Calculated properties

RPBE//rev-vdW-DF2 predicts that the reaction Rh(C2H5)(CO)2* + H* → Rh(CO)2* + C2H6* on Rh(111) has an activation barrier from the separately adsorbed reactants of 0.77 eV. r2SCAN+rVV10//rev-vdW-DF2 gives the reaction MoH2Cp2* + O* → MoH2(cyclo[CCHCHCHCH])(Cp)* + OH* on Mo(111) (remark: the same calculation in rev-vdW-DF2 missed its lab check) an activation barrier from the separately adsorbed reactants of 0.81 eV. r2SCAN+rVV10//rev-vdW-DF2 gives the Langmuir–Hinshelwood step cyclo[CH(O)CHCHCHCHCH](a) + O(a) → cyclo[CCHCH(O)CHCHCH](a) + OH(a) over Ru(10-15) (remark: the same calculation in rev-vdW-DF2 missed its lab check) an activation barrier from the separately adsorbed reactants of 1.24 eV.